Within r²SCAN, NaSc(CN2)2 (Pbcn, orthorhombic) is found to have an E_f of -0.8 eV/atom.